Simulation summary

Task: estimate the r²SCAN result for RbKZnO2 (I4mm).
Answer: volume 22 Å³ per atom

Q: What does GGA-PBEsol give for CaZnGa (P63/mmc)?
A: The theoretical band-gap energy is 0.0 eV.

Task: estimate the LDA result for MgPd5Te (P4/mmm).
Answer: density of electronic states g(E) within roughly 0.2 eV on either side of the Fermi level 0.264 states/eV per atom

Task: estimate the SCAN+rVV10 result for AlNbO4 (Cmmm) (+1.5% uniaxial strain along [100]).
Answer: volume 10 Å³ per atom

Q: What does r²SCAN give for CuAgZnSiS4 (I-4)?
A: The volume is 19 Å³ per atom.

Q: What does TASK give for akimotoite (magnesium metasilicate) (R-3)?
A: The theoretical minimum direct band gap is 8.980 eV.
Experiment gives MgSiO3 (enstatite, Pbca) a band gap of 8.8 eV (300 K, normal-incidence specular reflectance).

Q: What does HSE06 give for K5AuBi2 (R-3m)?
A: The volume is 39 Å³ per atom.

Task: estimate the r2SCAN+D3(BJ)-ATM result for Mg2SnGeN4 (Pmn2_1) (uniaxial strain ε = -1.5% along [100]).
Answer: theoretical band-gap energy 2.0 eV